DFT results

We ran optB86b-vdW on r2SCAN geometries on Mo dissolved in HfB₂ (hafnium diboride) [#191] (element-rich limits at μi = μi(pure element) or where a vacancy formation energy reaches zero, other compounds neglected) (remark: the same calculation in r2SCAN missed its lab check; may not be converged with the cell's size; this route is in doubt) and found that its Q (V_Hf mechanism, equilibrium, Hf-rich, from the most stable site) is 10.81 eV and its equilibrium activation energy Q for diffusion via Hf vacancies in the B-rich limit, measured from its lowest-energy site is 7.69 eV. When the recoil ejection of HfBr2 from the surface of bromine-modified monoclinic HfO₂(-111) (formerly bare, O substituted by 2 Br, 3.1 per nm²) (E_kick = 30.62 eV away from the surface along its normal, on HfBr₂ as a whole incl. bridging ligands, single run, 4 Hf-O and 3 Br-Hf anchoring bonds, Hf 2.50 Å below the topmost atom, 1.31 nm² cell, 0 K, fragment tracked as kicked atoms with attached ligands, dissociated ones removed) is calculated with r2SCAN molecular dynamics, the sphere-projected magnetic moment of the leaving fragment at 114 fs is 0.00 μB, the sphere-projected magnetic moment of the leaving fragment at 137.74 fs is 0.00 μB, the sphere-projected magnetic moment of the leaving fragment at 168.04 fs is 0.00 μB, the sphere-projected magnetic moment of the leaving fragment at 197.65 fs is 0.00 μB, the sphere-projected magnetic moment of the leaving fragment at 233.07 fs is 0.00 μB and the sphere-projected magnetic moment of the leaving fragment at 271.27 fs is 0.00 μB. We ran r2SCAN+rVV10 on rev-vdW-DF2 geometries on an ordered monolayer of the phosphonic acid C6H7O3P (R-PO(OH)2 → RPO3H* + ½ H2, R = phenyl) on bare Ir(111) (5.24 molecules per nm², 2 per cell) (remark: not checked against measurements; a thicker slab probably binds a little more strongly) and found that its ΔE_rxn per molecule (vs uncoated surface + gas, negative if favourable) is -1.90 eV. When the reaction Si-Si + NH3 → Si-NH2 + H-Si of one molecule with one Si-Si bond in Si-rich a-SiN:H with 13 at.% H (Si₅₂N₅₆H₁₆ model) (a single Si–Si bond, 2.37 Å, chosen for a low product, whose attacked Si has 3 N and 1 Si nearest neighbours and whose leaving Si has 3 N and 1 Si at angles of 98°, 98° and 117° to it) is calculated with r2SCAN+rVV10 (remark: barely checked against measurements; the glass is a bond-switching model; other bonds change too; probably about 0.2 eV too low, to judge by coupled cluster on molecules; includes the molecule's move from another atom, where it may react more easily), the transition-state energy above the molecule's lowest state beside the bond is 1.83 eV. We ran rev-vdW-DF2 on the band of the antisymmetric C-H stretch of CH3 bonded to Si (6 modes per cell) at the reacting site after the step O-H* + SiMe3(NMe2) → O-SiMe3* + HNMe2 on α-cristobalite SiO2(101) with 4.9 single silanols per nm² (1.6 nm² cell) (remark: not checked against measurements; the product may have lower forms) and found that its IIR per cell (E ⊥ surface) is 16 km/mol. We ran rev-vdW-DF2 on an ordered monolayer of the carboxylic acid C11H5F17O2 (R-COOH → RCOO* + H*, R = 1H,1H,2H,2H-perfluorodecyl, H* on a surface anion) on bare monoclinic ZrO2(001) (2.48 molecules per nm², 2 per cell) (remark: this kind of calculation missed its lab check; includes a rearrangement of the surface) and found that its film thickness from the topmost atom of the uncoated substrate to the topmost atom of the monolayer, ignoring hydrogen is 10.7 Å. We ran DFT (LDA) on the antiparallel CdCl₂ (top)/ZrSe₂ (bottom) bilayer during a lateral shift from AbC AcB to AbC BaC stacking (stacking written from the bottom layer up, anion sites capitalized, lattice mismatch fully accommodated by strain) (remark: not checked against measurements) and found that its a is 3.722 Å, its Δ(V_vac,top − V_vac,bottom) is -58.1 mV, its switchable 2D polarisation (half the magnitude of the change in vertical dipole per unit area) is 0.257 pC/m, its interlayer sliding barrier, starting from the AbC AcB stacking is 19.56 meV per unit cell, its areal sliding energy barrier out of AbC AcB stacking is 1.630 meV Å⁻² and its interlayer sliding barrier, starting from the AbC BaC stacking is 5.79 meV per unit cell. We ran PBEsol on HSE06 geometries on the (Ga_{Al}–La_{Al}) defect complex in corundum (aluminium oxide) (charge +1, spin 1/2, about C1 symmetry, nucleus: O with 2 Al at 1.89 to 1.94 Å, 1 Ga at 1.94 Å, 1 O at 2.13 Å and 1 La at 2.22 Å, 2.13 Å from the atom with the most spin) and found that its ¹⁷O hyperfine coupling (Axx + Ayy + Azz)/3 is -45.3 MHz, its anisotropic ¹⁷O hyperfine coupling constant b (A∥ = a + 2b) is -47.5 MHz, its ¹⁷O CQ is -3.22 MHz and its site spin magnetisation (Voronoi-cell integration) is 0.286 electrons. When layered hexagonal phase of AlN containing gallium at 12.5% and gadolinium at 12.5% of the cation sites, constrained to stay flat (zero stress, one Al₃₆Ga₆Gd₆N₄₈ special quasirandom structure (SQS)) is calculated with HSE06 on r2SCAN+rVV10 geometries (remark: not checked against measurements), the energy difference from the wurtzite phase, E − E_wurtzite is 263.4 meV per formula unit. When one impact of a neutral 25 eV Kr atom on initially bare Si(100), with buckled dimers (p(2×2)), after adding 13.5 F per nm² (incident along the normal, on a line that passes 0.72 Å from F 1.0 Å above the top and 1.81 Å from Si 0.2 Å below the top, slab at 0 K) is calculated with r2SCAN molecular dynamics (remark: the total energy wasn't well conserved; one trajectory, not a mean), the peak recoil kinetic energy of any single Si atom in the slab is 4.65 eV and the peak recoil kinetic energy of any single F atom in the slab is 7.23 eV. We ran DFT (r2SCAN) on TaAl₃ (tantalum trialuminide) [#139] (D022 structure, shear on the (001) plane in the [110] direction, remaining stresses relaxed to zero) (remark: past the first instability in r2SCAN) and found that its minimum eigenvalue of the acoustic tensor at 21% shear strain is 12.7 GPa. When NH2NH adsorbed on Mo(110) precovered with 1.8 CH2CHCHCH2 per nm² (1.12 nm² cell) is calculated with r2SCAN+rVV10//rev-vdW-DF2 (remark: the same calculation in rev-vdW-DF2 missed its lab check on clean surfaces; the layer has a lower arrangement that the search missed), the formation energy relative to NH₃(g) and H₂(g) is -0.04 eV and the ΔE_ads relative to the clean surface (positive = weaker adsorption) is 0.31 eV. We ran HSE06 (relaxed in HSE06) + transition-state theory with r2SCAN prefactors on vacant O site in amorphous Al–Sn–Zn oxide (Al:Sn:Zn = 1:2:4) (site mean) (remark: a learned potential made the glass; not checked against measurements) and found that its log10 k_hop(100 °C) in s⁻¹, minimum-Em vacancy jump, vacancy charge +2 is 4.3, its log10 k_hop(250 °C) in s⁻¹, minimum-Em vacancy jump, vacancy charge +2 is 6.8 and its log10 k_hop(400 °C) in s⁻¹, minimum-Em vacancy jump, vacancy charge +2 is 8.2. When a vacancy of Ti in anatase TiO2 [I41/amd] (net spin 2 μB at charge 0 and 1 μB at charge -1, in a metastable form at charge 0) is calculated with HISS (remark: one charge is never the lowest (negative U); the host also self-traps holes; such values missed their lab check), the optical ionization energy (vertical) for hole detrapping from charge 0 is 3.94 eV. We ran HSE06 on r2SCAN geometries on a Ga atom (bonded to 4 O; 3.19 Å from the defect) at an O vacancy with one H 2.5 Å away (charge -1; as H on metal; the missing O was bonded to 3 In; the metals nearest to the vacant site are In at 1.6 Å, In at 1.9 Å, In at 2.2 Å, Ga at 3.2 Å and In at 3.5 Å) in amorphous In-Ga-O with In:Ga = 1:1 (remark: such values missed their lab check; a learned potential made the glass; metals trap two of the electrons, and in HSE06 such forms are almost never as stable as charge +1) and found that its ⁷¹Ga NMR quadrupolar coupling parameter C_Q is 20.3 MHz. We ran DFT (r2SCAN) on an O atom (bonded to 3 In; 1.90 Å from the defect) at interstitial H (charge -1; as a hydroxyl; nearest metals Ga at 2.5 Å, In at 2.7 Å, In at 2.8 Å, In at 3.0 Å and In at 3.1 Å) in amorphous In-Ga-O with In:Ga = 2:1 (remark: such values missed their lab check; a learned potential made the glass; it may ionize in a larger cell; metals trap two of the electrons, and in HSE06 such forms are almost never as stable as charge +1; includes a lasting rearrangement of the glass) and found that its C_Q (e²qQ/h) of ¹⁷O is 3.30 MHz and its electric field gradient asymmetry parameter is 0.34. When an O atom (bonded to 2 Ga and 1 Zn at 1.83 to 1.97 Å) (the higher in coupling of 2 such) in amorphous Ga-Zn-O with Ga:Zn = 5:1 (defect-free, melt-quenched sample 7) is calculated with LAK on r2SCAN geometries (remark: such values missed their lab check; a learned potential made the glass), the C_Q (e²qQ/h) of ¹⁷O is 5.09 MHz. When the (Sc_{Ga}–V_{Ga}) defect complex in GaN (gallium(III) nitride) (charge -2, spin 1/2, about C1 symmetry, nucleus: N with 4 Ga at 1.95 to 1.96 Å, 2.97 Å from the atom with the most spin, the higher in isotropic coupling's size of 2 such) is calculated with PBEsol on HSE06 geometries, the ¹⁴N Fermi contact hyperfine constant is 3.66 MHz, the axial part b of the ¹⁴N hyperfine interaction (A∥ = a_iso + 2b) is 2.15 MHz, the quadrupolar coupling constant CQ for nitrogen-14 is 0.07 MHz and the site spin magnetisation (Voronoi-cell integration) is 0.040 electrons. When Ce on B's site in BN [F-43m] is calculated with DD-RSH-CAM, the closest cerium–nitrogen distance, charge state +1 is 1.97 Å, the cerium displacement from the lattice site in the +1 charge state is 0.02 Å, the closest cerium–nitrogen distance, charge state 0 is 2.01 Å and the cerium displacement from the lattice site in the 0 charge state is 0.02 Å. We ran DFT (r2SCAN) on an O atom (bonded to 1 Ga and 3 Zn; 3.39 Å from the defect) at interstitial H (charge -1; as a hydroxyl; nearest metals Ga at 2.3 Å, Zn at 2.6 Å, Zn at 2.7 Å, Ga at 2.7 Å and Ga at 3.4 Å) in amorphous Ga-Zn-O with Ga:Zn = 1:5 (remark: not checked against measurements; a learned potential made the glass; metals trap two of the electrons, and in HSE06 such forms are almost never as stable as charge +1; without the cell's charged background, about 0.2 eV higher per unit of positive charge; with the core hole its sign may differ) and found that its initial-state O 1s core-level binding energy shift relative to the O average in the defect-free film is -0.14 eV and its O 1s binding energy shift without final-state effects, relative to the same atom in the absence of the defect is -0.36 eV. When the transition state for the gas-phase protolysis reaction SiH₂I₂ + (CH₃)₂NNH₂ → SiHI₂NHN(CH₃)₂ + H₂ (singlet pathway) is calculated with ωB97X-D3(BJ), the imaginary frequency ν‡ (absolute value) is 1547 1/cm, the r(Si–H) for the extra bond linking the two reactants is 1.85 Å, the MBO of the extra Si–H bond between the two reactants is 0.20 and the sum of Hirshfeld charges on the atoms of the first reactant is -0.18 e. We ran DFT (r2SCAN) on the (P_{Si}–V_{C}) defect complex in 4H-carborundum (cubic-like C and Si lattice sites, q = +2: m_tot = 1 μ_B, q = +1: m_tot = 0 μ_B, metastable geometry used for q = +1) and found that its ΔQ (+2/+1) is 1.18 amu^½ Å and its max. atomic displacement, +2/+1 is 0.11 Å. We ran r2SCAN+rVV10//rev-vdW-DF2 on the reaction TiCpCl3(g) + 3 SiH4(g) → TiSi2(s) + CpH(g) + SiCl2(g) + 5 H2(g) + HCl(g) (remark: this method missed its lab check, putting depositions too far uphill) and found that its reaction energy from total electronic energies is 3.24 eV, its reaction free energy ΔG(T = 200 °C, pi = 1 bar for each gas) is 0.79 eV, its reaction free energy ΔG(T = 300 °C, pi = 1 bar for each gas) is 0.32 eV and its reaction free energy ΔG(T = 400 °C, pi = 1 bar for each gas) is -0.16 eV. We ran PBEsol on HSE06 geometries on the Au_{Ge} defect in Ge (germanium) (at the measured lattice, charge -2, spin 1/2, about Cs symmetry, nucleus: Ge with 3 Ge at 2.43 to 2.46 Å and 1 Au at 2.45 Å, with the most spin) (remark: not a gapped ground state in this method; sensitive to the k-mesh) and found that its site spin magnetisation (Voronoi-cell integration) is 0.110 electrons. We ran ωB97X-D3(BJ) on the gas-phase ligand-exchange reaction Rh(CH₂CHCH₂)₃ + Zn(C₂H₅)₂ → Rh(CH₂CHCH₂)₂(C₂H₅) + Zn(CH₂CHCH₂)(C₂H₅) and found that its Rh–C bond distance (reacting bond, first reactant) is 2.13 Å, its Rh-C Mayer BO (reacting bond, reactant 1) is 1.77, its Hirshfeld partial charge on the Rh atom of the first reactant is 0.39 e, its Zn–C bond length (reacting bond, second reactant) is 1.96 Å, its second-reactant Mayer bond order for the Zn–C bond that undergoes reaction is 0.97 and its q_Hirshfeld(Zn) in reactant 2 is 0.48 e. When the Rh_{Nb} defect in NbC (niobium(IV) carbide) [#225] is calculated with RPBE on r2SCAN geometries (remark: not checked against measurements; the ideal crystal is unstable in this method), the dissolution energy of Rh with elemental bulk Rh and Nb as reference states is 3.51 eV. We ran r2SCAN-D4/SMD//B3LYP-D4 with no outer waters on the equilibrium [TaO(OH)₄(H₂O)]⁻ + C₇H₆O₃ ⇌ [TaO(C₇H₄O₃)(OH)₂(H₂O)]⁻ + 2 H₂O in aqueous solution (ligand, in any protonation state: salicylate) (remark: not checked against measurements, and ωB97M-V/SMD's mean absolute error on binding constants is 9.3 log units) and found that its log K value for the reaction at 25 °C is 9.3. When the reaction Hf-O + H2S → Hf-SH + H-O of one molecule with one Hf-O bond in amorphous-phase HfSiO₄ (product state at one 2.09 Å bond chosen for a low-energy transition state, attacked Hf bonded to 6 O, leaving O bonded to 3 Hf at 97° and 151° to that bond) is calculated with r2SCAN+rVV10 (remark: a learned potential made the glass; other bonds change too; the attacked bond doesn't fully break), the partial charge of the attacked hafnium from Bader analysis is 2.55 e, the AIM charge on the departing oxygen atom is -1.33 e, the net atomic charge of the molecule's S from Bader analysis is -0.58 e and the net atomic charge of the transferred H from Bader analysis is 0.58 e. When a surface O atom (bonded to Ga, and to Zr of the adsorbate; 0.5 Å below the adsorbate-free surface's top heavy atom) beside the adsorbed product of the step O-Zr(NMe2)3* + H2O → O-Zr(NMe2)2(OH)* + HNMe2 (earlier: Zr(NMe2)4 binds at O-H and loses NMe2 as HNMe2) on amorphous InGaZnO4 with 6.9 OH per nm² (coverage 0.86 per nm²) is calculated with r2SCAN on r2SCAN+rVV10 geometries (remark: one small patch, and a learned potential made the glass; the surface is metastable, as it has a lower form; the product may have lower forms), the ground-state partial charge on O from Bader analysis is -1.25 e and the Q_Bader of O (final state, incl. core-hole charge) is -0.76 e. When an O atom (of a hydroxyl; neighbours Ga at 1.90 Å (which has 5 O), In at 2.09 Å (6 O); H at 0.983 Å; 0.98 Å from the defect) at interstitial H (charge +1; as a hydroxyl; nearest metals Ga at 2.5 Å, Ga at 2.6 Å, Ga at 2.6 Å, Zn at 2.7 Å and In at 2.8 Å) in amorphous 2:3:1 indium-gallium-zinc oxide (1 eV smearing, energy calibration from the experimental ZnO peak position) is calculated with r2SCAN with half a core hole (remark: not checked against measurements; a learned potential made the glass), the maximum cross-section σ_max of the 1st of 2 O K-edge absorption peaks is 0.66 Mb and the O K-edge XAS peak cross-section (peak 2 of 2) is 1.14 Mb. When Fe on Ga's site next to Zn on Ga's site in β-Ga2O3 [C2/m] (charge +1, spin 3/2, on the Ga site with 4 O at a mean 1.84 Å and the Ga site with 6 O at a mean 2.00 Å, about C1 symmetry, nucleus: Fe with 6 O at 1.72 to 2.00 Å, part of the defect and with the most spin) is calculated with PBEsol on HSE06 geometries (remark: the ground state is unsure), the site spin magnetisation (Voronoi-cell integration) is 2.141 electrons. We ran RPBE on H segregated at the Σ5 (210)[001] symmetric tilt grain boundary in fcc Al (one solute per 0.89 nm² of boundary area) (remark: only its sign in r2SCAN was checked against measurements) and found that its Δ(2γ_int) per solute atom in the Rice-Wang model, solute at its most stable site on either fracture surface (negative = embrittling) is -0.52 eV.